dissociative (e,2e) reaction of gas-phase SiClI leading to neutral SiCl and the I⁺ ion by ωB97M-V//ωB97X-D3(BJ) (remark: not checked against measurements) -> thermochemical threshold energy at 0 K 13.24 eV